The (210) facet of ZnNiAs in P-43m (ISPIN = 1) was studied in r2SCAN, where its E_surf equals 0.90 J m-2.
Within r2SCAN, the (031) facet of Sn₅Pt₃Mg in Imm2 is found to have an E_surf of 0.72 J m-2.